DFT results

rev-vdW-DF2 run on Ge2SbBiTe5 (P3m1) finished: hole effective mass (harmonic mean over directions) = 0.064 m₀
optB88-vdW run on alpha-aluminium oxide (R-3c), -2.4% equibiaxial strain in (0001) finished: hole effective mass (harmonic mean over directions) = 1.296 m₀, E_strained − E_unstrained = 17.25 meV per atom, average in-plane normal stress (+ tensile, − compressive) = -13.53 GPa
r²SCAN+rVV10 run on W2Se3S (Cm), -3% equibiaxial strain in (100) finished: hole effective mass (harmonic mean over directions) = 1.025 m₀, E_strained − E_unstrained = 30.58 meV per atom, average in-plane normal stress (+ tensile, − compressive) = -8.447 GPa
PBEsol run on barium zirconium oxide (I4/mcm), -0.5% axial strain in the [001] direction (remark: doubtful) finished: hole effective mass (harmonic mean over directions) = 1.329 m₀